[r²SCAN] SrRh3Si2 (P6/mmm): mean Bader effective charge QB of Sr = 1.40 e, mean Bader effective charge QB of Rh = -0.86 e, mean Bader effective charge QB of Si = 0.60 e
[r²SCAN] hexagonal Zr3Ir2CuAl3 (P-62m): mean Bader effective charge QB of Zr = 1.65 e, mean Bader effective charge QB of Ir = -2.98 e, mean Bader effective charge QB of Cu = -2.57 e, mean Bader effective charge QB of Al = 1.19 e
[r²SCAN] monoclinic Li4Ca3Cr2N6 (C2/m): mean Bader effective charge QB of Li = 0.86 e, mean Bader effective charge QB of Ca = 1.45 e, mean Bader effective charge QB of Cr = 1.47 e, mean Bader effective charge QB of N = -1.79 e
[r²SCAN] RuPd2In3 (P4/mmm): mean Bader effective charge QB of Ru = -0.64 e, mean Bader effective charge QB of Pd = -0.60 e, mean Bader effective charge QB of In = 0.61 e
[r²SCAN+rVV10] triclinic C13H7Cl3O3 (P-1): mean Bader effective charge QB of C = 0.26 e, mean Bader effective charge QB of H = 0.08 e, mean Bader effective charge QB of O = -1.17 e, mean Bader effective charge QB of Cl = -0.15 e
[r²SCAN] rhombohedral CmIrH6 (R-3m): mean net Bader charge per curium atom = 1.98 e, mean Bader effective charge QB of Ir = 0.00 e, mean Bader effective charge QB of H = -0.33 e
[r²SCAN+U] trigonal ScWMoO6 (P-31c): mean Bader effective charge QB of Sc = 2.10 e, mean Bader effective charge QB of W = 3.18 e, mean Bader effective charge QB of Mo = 2.10 e, mean Bader effective charge QB of O = -1.23 e
[r²SCAN+rVV10] orthorhombic Sc3HfSb4 (Cmmm): mean Bader effective charge QB of Sc = 1.56 e, mean Bader effective charge QB of Hf = 1.61 e, mean Bader effective charge QB of Sb = -1.57 e